Calculated properties

Compound & Symmetry & Case & Functional & Remark & Result \\
\hline
Zn₁₂SbAs₇O₂₄ & P1, No. 1 & - & DFT-r2SCAN & - & formation energy per atom -1.51 eV/atom \\
KLi7O4 & P-43m & - & TPSSh & doubtful: it includes the strain energy of another functional's geometry & enthalpy of mixing ΔH_mix from the Fm3̄m end members Li₂O and K₂O 227.0 meV/atom \\
TiRhPtAu(100) slab & I4̄m2, No. 119 & 5.9 Å slab & r2SCAN+SOC & - & work function φ 4.69 eV \\
FeCoAl & P3m1, No. 156 & Fe_Co⁰ center (8-fold site), 36-site supercell & DFT-r2SCAN & doubtful: a reported test of magnetic order or of stability may not show what is said of it & DOS within ~0.4 eV of E_F 0.560 states/eV per atom; spin polarisation in the vicinity of the Fermi level -34.07 %; total magnetization of the cell 41.87 μB \\
Al₃AsSb₂(101̄0) slab & P6₃mc, No. 186 & 11.0 Å slab & MGGAC & - & electron affinity 3.90 eV \\
BaAuO₂(112̄0) slab & R3̄m, No. 166 & 4.2 Å slab & DFT-r2SCAN & - & average distance from each atom to its closest neighbor 2.057 Å; film thickness (nucleus to nucleus) 1.974 Å; shortest interatomic distance d_min 1.906 Å \\
Ca2Pt3Cu & R-3m & Li substituting for Cu, 1 in 4 & r2SCAN+rVV10 & - & DOS within ~0.4 eV of E_F 0.452 states/eV per atom \\
Ta₂PtGe₂ & C2/m, No. 12 & - & DFT-PBEsol & - & formation energy per atom -0.32 eV/atom \\
Pb₅SSe₂Te₂(010) slab & I4mm, No. 107 & 9.3 Å slab & GAM & doubtful: it includes the strain energy of another functional's geometry & E_surf 0.14 J/m2 \\
TlGaSe2 & I4/mcm & (100) surface, 15.9 Å film & DFT (LDA) & - & electron affinity 5.39 eV \\
CdZn₂S₂Te(112̄0) slab & P3m1, No. 156 & 8.1 Å slab & DFT-r2SCAN & - & ionisation energy 5.75 eV \\
Ca₃FeN₃(001) slab & Cmcm, No. 63 & 12.4 Å slab & DFT-r2SCAN & - & ionisation energy 3.15 eV \\